Calculations on an In atom (neighbours O at 2.10, 2.12, 2.16, 2.20 and 2.25 Å; nearest metal Ga at 2.95 Å; 2.52 Å from the defect) at an O vacancy (charge +1; the missing O was bonded to 2 In and 1 Ga; nearest metals Ga at 1.9 Å, In at 1.9 Å, In at 2.5 Å, Zn at 3.2 Å and In at 3.5 Å) in low-density a-InGaZnO4 model with ρ = 5.53 g·cm⁻³ with LAK on r2SCAN geometries (remark: not checked against measurements; a learned potential made the glass; the isotropic part lacks core polarization; this form is never the stable one in HSE06) yield a ¹¹⁵In isotropic hyperfine coupling constant of 20.6 MHz, a principal ¹¹⁵In hyperfine coupling constant of least magnitude of 18.5 MHz, a ¹¹⁵In A-tensor principal value (middle by absolute value) of 19.2 MHz and a largest-magnitude principal value of the ¹¹⁵In hyperfine tensor of 24.1 MHz.